the reactant complex of the gas-phase abstraction Nb(CH3)3Cl2 + CH3 → Nb(CH2)(CH3)2Cl2 + CH4, doublet by r2SCAN-D4//ωB97X-D3(BJ) (remark: not checked against measurements) => enthalpy at 298 K relative to the separated reactants -1.2 kJ/mol
amorphous SiBCN with 8 at.% H (Si28B24N54C8H10 model), reaction Si-N + CH3OH → Si-OCH3 + H-N of one molecule with one Si-N bond, for one representative 1.75 Å Si–N bond, attacked Si coordinated by 4 N, leaving N by 3 Si, at 99° and 125° to the breaking bond by rev-vdW-DF2 on r2SCAN+rVV10 geometries (remark: barely checked against measurements; the glass is a bond-switching model; other bonds change too; this glass's gap and easiest reactions may be those of defects; probably about 0.2 eV too low, to judge by coupled cluster on molecules; the attacked bond doesn't fully break) => transition-state energy (relative to the free gas and the empty glass) 2.93 eV, activation barrier (from the molecule's lowest state beside the bond) 3.87 eV
rutile (titania), Ir-on-Ti substitution (IrTi), charge +1, spin 1, about D2h symmetry, nucleus: O with 3 Ti at 1.94 to 1.98 Å, 4.57 Å from the atom with the most spin, mean of 8 alike by DD-PBE0 on HSE06 geometries (remark: the sign means little, as η is near 1) => quadrupole coupling eQVzz/h of ¹⁷O 1.32 MHz
amorphous In-Ga oxide (In:Ga = 3:1), O atom (bonded to 3 In; to 4 In without the defect; 3.24 Å from the defect) at an O vacancy with one H 3.6 Å away (charge -1; as H on metal; the missing O was bonded to 3 In and 1 Ga; the metals nearest to the vacant site are Ga at 1.3 Å, In at 1.7 Å, In at 2.6 Å, In at 2.6 Å and In at 3.7 Å) by LAK on r2SCAN geometries (remark: such values missed their lab check; a learned potential made the glass; metals trap two of the electrons, and in HSE06 such forms are almost never as stable as charge +1) => quadrupole coupling C_Q of ¹⁷O 5.03 MHz
amorphous In-Ga-Zn oxide (In:Ga:Zn = 10:1:1), In atom (bonded to 5 O; 3.78 Å from the defect) at an O vacancy holding one H (charge +1; as H on metal; the missing O was bonded to 1 In, 1 Ga and 1 Zn; nearest metals Ga at 1.8 Å, Zn at 2.0 Å, In at 2.2 Å, In at 3.3 Å and In at 3.7 Å) by DFT (r2SCAN) (remark: not checked against measurements; a learned potential made the glass; the structure isn't a minimum in HSE06; without the cell's charged background, about 0.2 eV higher per unit of positive charge; with the core hole its sign may differ) => initial-state In 1s binding-energy shift (relative to its element's mean in the defect-free film) 0.42 eV, initial-state In 1s binding-energy shift (relative to the same atom without the defect) 0.03 eV
m-zirconium oxide, Si-on-Zr substitution adjacent to an O interstitial (Si_Zr–O_i), charge state +1, 3-fold coordinated O site, C1 symmetry by DFT (r2SCAN) => bond length O-O (at the defect) 1.349 Å, mean distance from Si to 2 O neighbours (for the defect's Si) 1.756 Å, net spin moment 1 μB
silicon dioxide (P4_2/mnm), rutile-type, pulled along [110] with all other stress components at zero by DFT (r2SCAN) (remark: past the first instability in r2SCAN) => shortest Si-O distance (among the unstrained crystal's neighbours, at the highest stress) 1.71 Å, longest Si-O distance (among the unstrained crystal's neighbours, at the highest stress) 2.22 Å
Mn-substituted wurtzite ZnO (4.17% cation-site substitution), zero stress, single Zn46Mn2O48 SQS, homogeneous polarization switching via the nonpolar h-BN-like phase by DFT-PBEsol (remark: not checked against measurements; a structure has almost no gap, so the k-mesh may be too coarse) => switching barrier 115.9 meV per formula unit, energy of the reversed state relative to the start, with the dopants left in place 0.0 meV per formula unit
amorphous indium gallium zinc oxide with an atomic ratio of In:Ga:Zn = 1:3:6, Zn atom (bonded to 4 O; 3.98 Å from the defect) at interstitial H (charge +1; as a hydroxyl; nearest metals Ga at 2.4 Å, Ga at 2.5 Å, Zn at 2.6 Å, Zn at 2.7 Å and Ga at 2.9 Å) by LAK on r2SCAN geometries (remark: such values missed their lab check; a learned potential made the glass) => quadrupole coupling C_Q of ⁶⁷Zn 28.0 MHz
a-GaZnO (Ga:Zn = 1:5), O atom (bonded to 1 Ga and 3 Zn; 3.10 Å from the defect) at interstitial H (charge -1; as H on metal; nearest metals Zn at 1.7 Å, Zn at 1.7 Å, Ga at 2.9 Å, Zn at 3.2 Å and Zn at 3.2 Å) by LAK on r2SCAN geometries (remark: such values missed their lab check; a learned potential made the glass; usually not the lowest form at this charge) => quadrupole coupling C_Q of ¹⁷O 0.86 MHz
ScAl (Pm-3m), In diffusing by the vacancy mechanism, replacing aluminum, with an aluminum-site vacancy as its partner by PBEsol on r2SCAN geometries (remark: not checked against measurements) => solute-vacancy binding energy (positive if they attract) 0.05 eV
monoclinic gallia, S-on-O substitution adjacent to a vacancy on the Ga sublattice (SO–VGa), Ga site with 4 O neighbours at a mean 1.84 Å and O site with 3 Ga neighbours at a mean 1.87 Å, magnetic moment 1 μ_B at q = 0 and 0 μ_B at q = -1 by DD-r2SCAN (remark: the same atoms are lower as another defect) => transition level above valence band (0/-1) 3.66 eV, transition level below conduction band (0/-1) 1.88 eV